We ran PBEsol on the Ti-Co-Zn compound Ti₃CoZn₂ (P4/mmm) and found that its N(E) within ~0.4 eV of EF is 0.952 states/eV per atom. When a v_Nb⁰ center (site 3 of 3) in niobium vanadium nitride (Nb₃VN₄) (P3m1) (simulation box of 32 atoms) is calculated with HISS, the N(E) within ~0.4 eV of EF is 0.280 states/eV per atom. We ran optPBE-vdW on a Co_Pt center in Mg-Rh-Pt compound Mg₅Rh₂Pt (Pbam) (1 in every 4 substituted) and found that its substitution energy is 2.32 eV. When a neutral Sr vacancy (11-fold site) in Sr6RhGa2 (P31m) (27-atom cell) is calculated with r²SCAN, the average nearest-neighbor outward relaxation at the defect site is 0.190 Å and the displacement d_max of the most displaced host atom is 1.001 Å. We ran HSE06 on a slab cut parallel to the (110) plane of Hf-Au-Cu-In compound HfAuCuIn (thickness ≈ 9 Å, Zn substituted for the outermost Cu) and found that its vacuum work function is 4.29 eV. When As substituting for S (site 1 of 8) in TaW2MoS8 (Cm) (1 in 32) is calculated with HSE06+D3(BJ) (remark: doubtful: it includes the strain energy of another functional's geometry), the substitution energy is 2.33 eV. We ran HISS on a (101) slab of Ca-Pd-Ag compound Ca₅PdAg₄ (P4/mmm) (7.1 Å thick film) and found that its vacuum work function is 3.25 eV. When a (110) slab of Ag-Cu compound Ag₄Cu (I4/m) (13.4 Å thick film) is calculated with r²SCAN, the calculated energy band gap is 0.00 eV. When the Ti-Co-Pt compound Ti₄Co₃Pt (C2/m) is calculated with r²SCAN (remark: doubtful), the magnetic moment per atom is 0.55 μB per atom. We ran LDA on Hg substituting for In in Ba2In2O5 (P4/mmm) (1 in 8) (remark: doubtful: the moment doesn't fit the electron count, so bands are partly filled on this k-mesh) and found that its total magnetic moment per cell is 0.816 μ_B and its maximum atom-resolved spin moment is 0.148 μ_B. We ran PBEsol on the Mg-Zr-Pt compound MgZr₂Pt (P4mm) and found that its Debye temperature from elastic constants is 293.9 K. We ran MS0 on a Sb_Hg center in silver mercury thallium sulfide (AgHg₂TlS₄) (I4̄2m) (1 in every 8 substituted) (remark: doubtful: it includes the strain energy of another functional's geometry) and found that its substitution energy is 1.11 eV. When Mn2V2Cr3Ru (Pmmm) is calculated with SevenNet-l3i5 (machine-learned potential), the cell volume per atom is 12.3 Å³/atom. When a slab cut parallel to the (001) plane of Rh-Pt-Bi compound RhPt₂Bi₄ (≈12-Å-thick layer, indices in the ordered crystal's lattice basis) is calculated with HISS+SOC, the N(E) within ~0.2 eV of EF is 0.441 states/eV per atom. When a V_Au⁰ center (9-fold site) in Sr-Mg-Au compound SrMg₆Au₄ (P6̄m2) (simulation box of 33 atoms) is calculated with r2SCAN+SOC, the N(E) within ~0.4 eV of EF is 0.403 states/eV per atom. We ran r²SCAN on palladium platinum nickel telluride (PdPtNiTe₆) (P312) and found that its calculated energy band gap is 0.00 eV. When a (112̄0) slab of Tl₂GeF₆ (P3̄m1) (8.7 Å thick film) is calculated with r²SCAN, the surface formation energy is 0.26 J m⁻². When In5S7 (C2/m) is calculated with PET-MAD-S 1.6 (machine-learned potential) (remark: without LO-TO splitting), the highest optical phonon frequency at Γ is 321 cm-1. We ran r²SCAN on CuKFCl₂ (I4/mcm) and found that its lattice parameter along the a axis is 7.147 Å and its lattice parameter c is 7.763 Å. When ordered Hg₀.₂Mg₀.₇Zn₀.₁Se₀.₂Te₀.₈ (Cm) is calculated with PBEsol, the electron effective mass m* is 0.09 m_e. We ran PET-OMat-S (machine-learned potential) on a (100) slab of strontium copper gallium nitride (SrCuGaN) (P4/nmm) (15.0 Å thick film) and found that its surface formation energy is 0.85 J m⁻². We ran HSE06 on a Sb_Se center (site 3 of 4) in wurtz-kesterite ZnLi₂GeSe₄ (1 in every 16 substituted) and found that its lattice parameter along the a axis is 6.620 Å, its lattice parameter b is 7.013 Å, its lattice parameter c is 10.64 Å, its average distance from the dopant site to its 4 nearest neighbors is 2.743 Å and its relative change in volume per atom is 1.835 %. When a P_O center (site 1 of 3) in Pb₂NaO₆I (P2₁/c) (1 in every 24 substituted) is calculated with HSE06, the calculated maximum bandgap in the neighbourhood of the Fermi energy is 1.513 eV, the calculated energy of the lowest unoccupied state relative to the highest occupied state is 1.299 eV, the total magnetic moment per cell is 1 μ_B and the maximum atom-resolved spin moment is 0.414 μ_B. We ran PBEsol on a V_Zr⁰ center in ordered ReO3-type ZrFeF₆ (32-atom supercell, elemental reference states) and found that its defect formation enthalpy ΔHf is 10.39 eV. We ran PBEsol on the Au-Zn-Cu compound Au₆ZnCu (P4/mmm) and found that its N(E) within ~0.4 eV of EF is 0.317 states/eV per atom and its mixing energy relative to Au₃Cu and Au₃Zn in the Pm3̄m structure is -2.009 meV atom⁻¹. We ran r2SCAN+D3(BJ)+SOC on Ta7NbN8 (P-6m2) and found that its cell volume per atom is 10.5 Å³/atom. When the Y-Fe-Al-Ga compound Y₂FeAl₂Ga₄ (I4/mmm) is calculated with MACE-MPA-0 (machine-learned potential), the bulk modulus K is 77 GPa. When S substituting for Se (site 7 of 8) in Ta2WMoSe8 (P1) (1 in 16) is calculated with HSE06 (remark: doubtful: the cells may differ in a second way, such as a distortion that only some of them made, so their differences needn't come from the stated change), the N(E) within ~0.4 eV of EF is 0.224 states/eV per atom. When vanadium molybdenum silicide (V₆MoSi) (Pm3̄) is calculated with OFR2, the cell volume per atom is 13.3 Å³/atom. When S substituting for As in Hg3As2Cl2 (P-1) (1 in 10) is calculated with r2SCAN+D3(BJ), the lattice parameter along the a axis is 4.299 Å, the lattice parameter b is 6.029 Å, the lattice parameter c is 8.241 Å, the average distance from the dopant site to its 3 nearest neighbors is 2.497 Å and the relative change in volume per atom is -1.270 %. We ran MACE-MPA-0 (machine-learned potential) on a neutral Se vacancy in Pd2AgSe4 (Fd-3m) (56-atom cell, from the pure elements) and found that its defect formation enthalpy ΔHf is 1.11 eV. When an O_N center in U₂N₂Te (I4/mmm) (1 in every 10 substituted) is calculated with PBEsol, the substitution energy is -2.19 eV.